formula, system, functional, remark, result
cyclo[CH(SiI2)CHCHCHCH]* → cyclo[CH(SiI)CHCHCHCH]* + I* on the Si-terminated hexagonal MoSi2(10-11) surface, -, harmonic transition-state theory on optB88-vdW//rev-vdW-DF2, "the same calculation in rev-vdW-DF2 missed its lab check on barriers; the surface itself rearranges; the saddle has no imaginary mode on a rigid slab; the barrier may be too low, as DFT didn't follow the whole path", "log10 of the forward rate coefficient in s⁻¹ at 200 °C 11.1; log10 of the forward rate coefficient in s⁻¹ at 300 °C 11.4; log10 of the forward rate coefficient in s⁻¹ at 400 °C 11.5; log10(k_rev/s⁻¹) at 300 °C, per site at unit coverages 2.4"
the reaction (CH3)2NNH2* → CH3N(CH2)NH2* + H* on Ru(0001) precovered with 2.0 CH2CHCHCH2 per nm², 1.02 nm² cell, harmonic transition-state theory on RPBE//rev-vdW-DF2, "may be too fast, as any rise to the separated fragments isn't counted; the reactant is unbound in this method, so this means little", log10 of the forward rate coefficient in s⁻¹ at 200 °C 6.0; log10 of the forward rate coefficient in s⁻¹ at 300 °C 7.2; log10 of the forward rate coefficient in s⁻¹ at 400 °C 8.0
CH3OH* dissociation to CH2OH* + H* on Cl/Rh(211) with 5.6 Cl atoms/nm², surface cell area 1.07 nm², harmonic transition-state theory on rev-vdW-DF2, "this method missed its lab check on clean surfaces' barriers; the barrier may be too high, as the path starts above the reactants' lowest state", "log10 of the forward rate coefficient in s⁻¹ at 200 °C 5.9; log10 of the forward rate coefficient in s⁻¹ at 300 °C 7.1; log10 of the forward rate coefficient in s⁻¹ at 400 °C 7.9; log10(k_rev/s⁻¹) at 300 °C, per site at unit coverages 9.0"
reaction Ir(MeCp)(cod)* → Ir(cod)* + (MeCp)* on Ir(211) precovered with 7.7 CO per nm², "1.82 nm² cell, cod: 1,5-cyclooctadiene", harmonic transition-state theory on r²SCAN+rVV10//rev-vdW-DF2, "the same calculation in rev-vdW-DF2 missed its lab check on clean surfaces' barriers; no saddle, and the path may rise further; may be too fast, as any rise to the separated fragments isn't counted", "log10 of the forward rate coefficient in s⁻¹ at 200 °C 4.3; log10 of the forward rate coefficient in s⁻¹ at 300 °C 5.5; log10 of the forward rate coefficient in s⁻¹ at 400 °C 6.3; log10 of the reactive uptake coefficient at 300 °C, excluding site blocking by the layer 0.0"